{"formula": "wurtzite gallium nitride", "case": "arsenic–manganese defect pair (As_N–Mn_Ga), energetically preferred configuration in each charge state", "xc": "DD-r2SCAN", "remark": "not checked against measurements", "acceptor ionization energy (0/−) [eV]": 2.74, "rate of change with pressure of E_T − E_V for the (0/-1) level [meV/GPa]": 21, "pressure coefficient of E_C − ε(0/-1) [meV/GPa]": 17}
{"formula": "Aurivillius-phase SrBi2Ta2O9", "sg": "Cmc21", "case": "interstitial Pd", "xc": "DD-RSH-CAM", "remark": "a lower state may be missing; less sure for a partly filled d or f shell; this method missed its lab check", "charge-state transition level (4+/2+) referenced to the VBM [eV]": 1.40, "charge-state transition level (4+/2+) under the CBM [eV]": 3.04, "charge-state transition level (2+/+) referenced to the VBM [eV]": 2.64, "charge-state transition level (2+/+) under the CBM [eV]": 1.79, "charge-state transition level (+/0) referenced to the VBM [eV]": 3.29, "donor ionization energy (+/0) [eV]": 1.14}
{"formula": "silicon carbodiimide nitride", "sg": "Aea2", "case": "substitutional zirconium on the silicon site (Zr_Si)", "xc": "DD-RSH-CAM", "remark": "less sure for a partly filled d or f shell; the carriers may be the host's own; a charge may not be stable", "acceptor ionization energy (0/−) [eV]": 5.56, "charge-state transition level (0/−) under the CBM [eV]": 1.89, "charge-state transition level (−/2−) referenced to the VBM [eV]": 5.87, "charge-state transition level (−/2−) under the CBM [eV]": 1.59, "charge-state transition level (2−/3−) referenced to the VBM [eV]": 6.73, "charge-state transition level (2−/3−) under the CBM [eV]": 0.73}
{"formula": "m-hafnium oxide", "case": "calcium–hydrogen defect pair (Ca_Hf–Hᵢ), μ_tot(q = 0) = 1 μB, μ_tot(q = -1) = 0 μB", "xc": "DD-r2SCAN", "remark": "one charge is never the lowest (negative U)", "acceptor ionization energy (0/−) [eV]": 1.14, "charge-state transition level (0/−) under the CBM [eV]": 5.44}
{"formula": "low quartz (silica)", "case": "carbon–copper defect pair (C_O–Cuᵢ), overall spin moment 1 μB when the defect charge is -2, 0 μB when it is -3, metastable arrangement when it is -2", "xc": "r2SCAN", "remark": "one charge is never the lowest (negative U); an unsure charge correction; this method missed its lab check", "charge-state transition level (2−/3−) referenced to the VBM [eV]": 4.95, "charge-state transition level (2−/3−) under the CBM [eV]": 1.66}
{"formula": "magnesium aluminate spinel", "sg": "Fd3̄m", "case": "palladium interstitial (Pdᵢ)", "xc": "HSE06", "remark": "a lower state may be missing; less sure for a partly filled d or f shell; the host's gap may be too narrow; this method missed its lab check", "charge-state transition level (0/2−) referenced to the VBM [eV]": 6.37, "charge-state transition level (0/2−) under the CBM [eV]": 0.81}
{"formula": "tellurobismuthite (bismuth telluride)", "case": "gold interstitial (Auᵢ)", "xc": "r2SCAN+rVV10 with HSE06 band edges", "remark": "a charge may not be stable; a lower state may be missing; spin-orbit coupling matters here, and is left out; less sure for a partly filled d or f shell; this method missed its lab check", "charge-state transition level (+/−) referenced to the VBM [eV]": 0.81, "charge-state transition level (+/−) under the CBM [eV]": 0.03}
{"formula": "rhombohedral perovskite lanthanum aluminate", "case": "Bi atom occupying an Al lattice site, total magnetization (μB): 1 for q = +1, 0 for q = 0", "xc": "r2SCAN", "remark": "one charge is never the lowest (negative U); this method missed its lab check", "charge-state transition level (+/0) referenced to the VBM [eV]": 2.16, "donor ionization energy (+/0) [eV]": 2.23}
{"formula": "Ca on W's site in free-standing monolayer 2H-WSe2", "xc": "r2SCAN+rVV10 + SOC", "remark": "such values missed their lab check", "charge-state transition level (−/2−) referenced to the VBM [eV]": 1.51, "charge-state transition level (−/2−) under the CBM [eV]": -0.10, "(-1/-2) charge transition level relative to the vacuum level [eV]": -3.58}
{"formula": "F adatom on freestanding 1L-MoS₂ (2H, biaxial strain ε = +4%)", "xc": "r2SCAN+rVV10", "remark": "a shallow level, mostly set by the cell's size; such values missed their lab check", "charge-state transition level (+/0) referenced to the VBM [eV]": 0.42, "donor ionization energy (+/0) [eV]": 0.46, "(+1/0) charge transition level relative to the vacuum level [eV]": -5.48}
{"formula": "4H-silicon carbide", "case": "silicon–vacancy defect pair (Si_C–V_C), h and k C sites, moment 1 μB for q = +1 and 0 μB for q = 0, metastable structure for q = +1", "xc": "r2SCAN", "remark": "this method missed its lab check", "charge-state transition level (+/0) referenced to the VBM [eV]": 0.98, "donor ionization energy (+/0) [eV]": 1.63}
{"formula": "rutile (titanium dioxide)", "case": "substitutional iridium on the titanium site (Ir_Ti), μ_tot(q = 0) = 1 μB, μ_tot(q = -1) = 0 μB", "xc": "HISS", "remark": "depends on the cell's size; this method missed its lab check", "acceptor ionization energy (0/−) [eV]": 2.40, "charge-state transition level (0/−) under the CBM [eV]": 1.75}
{"formula": "HZO", "sg": "Pc", "case": "vacancy–vacancy defect pair (V_O–V_O), two O sites: 2 Hf + 2 Zr at d̄ = 2.19 Å, and 2 Hf + 2 Zr at d̄ = 2.19 Å, M = 0 μB (q = 0), 1 μB (q = -1), metastable at q = 0", "xc": "r2SCAN", "remark": "one charge is never the lowest (negative U); this method missed its lab check", "acceptor ionization energy (0/−) [eV]": 4.10, "charge-state transition level (0/−) under the CBM [eV]": 0.36}
{"formula": "Al₄AsSb₃", "sg": "P4̄3m", "case": "gold interstitial (Auᵢ), ordered phase of the alloy", "xc": "HSE06", "remark": "a lower state may be missing; spin-orbit coupling matters here, and is left out; less sure for a partly filled d or f shell; a charge may not be stable; this method missed its lab check", "charge-state transition level (+/0) referenced to the VBM [eV]": 1.07, "donor ionization energy (+/0) [eV]": 0.35, "acceptor ionization energy (0/−) [eV]": 1.12, "charge-state transition level (0/−) under the CBM [eV]": 0.31}
{"formula": "Al₃GaP₄", "sg": "P4̄3m", "case": "arsenic interstitial (Asᵢ), ordered phase of the alloy", "xc": "G₀W₀@r2SCAN + r2SCAN relaxation energies", "remark": "a lower state may be missing; not converged with the cell's size; not checked against measurements", "charge-state transition level (+/−) referenced to the VBM [eV]": 1.69}
{"formula": "hexagonal lanthanum oxide", "case": "cobalt interstitial (Coᵢ)", "xc": "HSE06", "remark": "a lower state may be missing; less sure for a partly filled d or f shell; r2SCAN misplaces the host's 4f levels; the host's gap may be too narrow; this method missed its lab check", "charge-state transition level (2+/+) referenced to the VBM [eV]": 2.43, "charge-state transition level (2+/+) under the CBM [eV]": 2.80}